Calculated properties

Compound & Symmetry & Case & Method & Remark & A_iso(¹¹¹Cd) [MHz] & b(¹¹¹Cd) [A∥ = a + 2b] [MHz] \\
\hline
wurtzite GaN & P63mc & Cd on Ga's site next to Mn on Ga's site, charge 0, spin 3/2, about Cs symmetry, nucleus: Cd with 4 N at 2.16 to 2.26 Å, part of the defect, 3.21 Å from the atom with the most spin & HSE06 & the isotropic part lacks core polarization & -27.5 & 0.19 \\